Calculated properties

Calculations on Mo-doped β-Ga₂O₃ (C2/m, 8.33% of Ga sites substituted, 3.2×10²¹ cm⁻³) (neutral dopant in a periodic supercell, site coordinated by 6 O, undoped r2SCAN lattice parameters, without SOC) with LAK on r2SCAN geometries (remark: not checked against measurements) yield a calculated mean energy of the lowest majority-spin impurity band in the gap (above the valence band edge) of 2.26 eV, a calculated bottom of the lowest majority-spin impurity band in the gap (above the valence band edge) of 2.12 eV, a calculated top of the lowest majority-spin impurity band in the gap (above the valence band edge) of 2.37 eV, a degree of filling of the lowest majority-spin impurity band in the forbidden gap of 100 %, a share on Mo of the lowest majority-spin impurity band in the gap of 82 % and a share on Mo's neighbors of the lowest majority-spin impurity band in the gap of 10 %.

With LAK on r2SCAN geometries, we obtain for Mo-substituted SnO₂ (P42/mnm, 3.12% of the Sn sublattice, dopant concentration 8.6×10²⁰ cm⁻³) (without spin-orbit coupling, periodic arrangement of neutral dopant atoms, undoped bulk r2SCAN cell dimensions) (remark: not checked against measurements) a calculated mean energy of the lowest majority-spin impurity band in the gap (above the valence band edge) of 1.26 eV, a calculated bottom of the lowest majority-spin impurity band in the gap (above the valence band edge) of 1.25 eV, a calculated top of the lowest majority-spin impurity band in the gap (above the valence band edge) of 1.26 eV, a degree of filling of the lowest majority-spin impurity band in the forbidden gap of 100 %, a share on Mo of the lowest majority-spin impurity band in the gap of 76 % and a share on Mo's neighbors of the lowest majority-spin impurity band in the gap of 9 %.